MACE-MPA-0 (machine-learned potential) gives BeCa$_2$O$_3$ (space group Imm2) (remark: doubtful) a bulk modulus of 122 GPa.
PET-OMAD-S+D3(BJ) (machine-learned potential) gives GaBrI$_2$ (space group C2/m) a bulk modulus of 12 GPa.
PET-OMat-S+D3(BJ) (machine-learned potential) gives Cu$_2$ZrCl$_6$ (space group R$\bar{3}$) a bulk modulus of 22 GPa.
DFT (PBEsol) predicts that Ge$_4$Sn$_2$SiC (space group Pm) has a bulk modulus of 69 GPa.
rVV10 gives Pd$_2$SiGeS$_8$ (space group P$\bar{1}$) a bulk modulus of 47 GPa.
PET-OMAD-S (machine-learned potential) gives PtAg (space group P$\bar{6}$m2) a bulk modulus of 180 GPa.
r2SCAN meta-GGA gives Ga$_2$AlN$_2$As (space group Cm) a bulk modulus of 137 GPa.
PET-OMat-S (machine-learned potential) predicts that WRuCoNi (space group Pmmm) has a bulk modulus of 255 GPa.
DFT (PBEsol) gives HgIn$_2$Te$_3$Se (space group Cm) a bulk modulus of 29 GPa.
PET-MAD-S 1.6+D3(BJ) (machine-learned potential) predicts that Fr$_2$MgZnI$_6$ (space group P$\bar{3}$m1) has a bulk modulus of 17 GPa.
PET-OMat-S (machine-learned potential) gives Mn$_3$Ru (space group Pm$\bar{3}$m) a bulk modulus of 134 GPa.
PET-OMat-S (machine-learned potential) gives tetragonal intermetallic Rh4NiIrAl6 (space group I4/mmm) a bulk modulus of 188 GPa.
HSE06 hybrid DFT predicts that GeB$_2$ZrS$_3$O$_3$ (space group P1) has a bulk modulus of 45 GPa.
HSE06 hybrid DFT gives BaAu$_3$Si (space group R3m) (remark: doubtful: the cell is unstable against strain in DFT) a bulk modulus of 77 GPa.
HISS predicts that Ba$_2$Sn$_3$O$_8$ (space group C2/m) has a bulk modulus of 116 GPa.
DFT (PBEsol) gives Rh$_2$ZnGa (space group P4/mmm) a bulk modulus of 209 GPa.